Simulation summary

A S self-interstitial (S_i) in Rb2Hg3S4 in Ibam, no. 72 (in the growth that favours it most) was studied in r²SCAN+rVV10 with HSE06 band edges, where its formation energy with Fermi level at valence band top (charge +2) equals -0.76 eV, its formation energy with Fermi level at valence band top (charge +1) equals 0.22 eV, its formation energy with Fermi level at valence band top (charge 0) equals 0.84 eV and its formation energy with Fermi level at valence band top (charge -2) equals 5.84 eV.
iron pernitride (FeN2) in Pnnm, no. 58 was studied in DFT (r2SCAN), where its formation energy equals 0.2 eV/atom.
The (0001) surface of BaNi4O8 in R-3m, no. 166 (half a plane of Ba termination above 4 O, from the bulk band edges) was studied in DFT (r2SCAN), where its ionization potential equals 2.1 eV.
Within r²SCAN+rVV10, the (101) surface of manganese selenogallate (MnGa2Se4) in P-42m, no. 111 (half a plane of GaSe2 termination above Se) is found to have a filled surface states above valence top of 0.30 eV and a tensile surface stress averaged over directions of 0.1 N/m.
Within DFT (r2SCAN), the (010) surface of La4As2O3S6 in Iba2, no. 45 (half a plane of O termination above LaS) is found to have a surface energy of 0.6 J/m2.
The (010) surface of Sr2CoWO6 in P21/c (ending in O over O) was studied in r²SCAN+U, where its filled surface states above valence top equals 0.21 eV and its tensile surface stress averaged over directions equals 0.2 N/m.
Sn on As's site in Ba3Si2As4 in C2/c (site 8f at 0.25 0.2 0.29) was studied in hybrid DFT (HSE06), where its transition level above valence band (+3/+1) equals 0.17 eV, its transition level below conduction band (+3/+1) equals 1.15 eV, its transition level above valence band (+1/0) equals 0.53 eV, its transition level below conduction band (+1/0) equals 0.79 eV, its transition level above valence band (0/-1) equals 1.01 eV and its transition level below conduction band (0/-1) equals 0.31 eV.
Within r²SCAN with HSE06 band edges, Mg on the Ca site (MgCa) in diopside (calcium magnesium disilicate) (in the growth that favours it most) is found to have a formation energy with Fermi level in mid gap of 0.31 eV.
A S self-interstitial (S_i) in AgIn5S8 in F-43m, no. 216 was studied in r²SCAN with HSE06 band edges, where its transition level above valence band (+1/0) equals 0.57 eV and its transition level below conduction band (+1/0) equals 0.38 eV.
A N dopant on a S site (NS) in Tb3CuSnS7 in P63, no. 173 (site 2b at 1/3 2/3 0.81) was studied in hybrid DFT (HSE06) (remark: further charges may be stable; 4f levels left out), where its transition level above valence band (0/-1) equals 0.74 eV and its transition level below conduction band (0/-1) equals 1.83 eV.
Within r²SCAN+rVV10, NbHSe2 in R3m is found to have a layer thickness between outermost nuclei of 3.50 Å, a layer strain when freed of 0.0 %, a layer spacing in the crystal of 6.68 Å and a shortest contact between layers of 3.74 Å.
Within r²SCAN+U, the (110) surface of spinel magnesium ferrite (half a plane of O termination above half a plane of Fe, half a plane of O and MgFeO2) is found to have a surface energy of 1.6 J/m2.
The (110) surface of dicalcium manganate (Ca2MnO4) in I4/mmm, no. 139 (half a plane of O termination above Ca2MnO2) was studied in r²SCAN+U, where its surface energy equals 1.2 J/m2.
Within DFT (r2SCAN), the (010) surface of Y4CrOS6 in Pmn21, no. 31 (2 S termination above Y and YO, from the bulk band edges) is found to have an electron affinity of 4.1 eV.
Within hybrid DFT (HSE06), a randomly mixed alloy of Nb0.75V1.25O5 in C2/c, no. 15 is found to have a calculated band gap with spin-orbit coupling of 2.98 eV, a calculated least direct gap of 3.19 eV and a calculated gap bowing of 0.95 eV.
A vacancy on the Rb sublattice (VRb) in RbBS3 in P21/c, no. 14 was studied in r²SCAN with HSE06 band edges (remark: further charges may be stable), where its emission width at 300 K (electron capture at charge 0) equals 0.49 eV.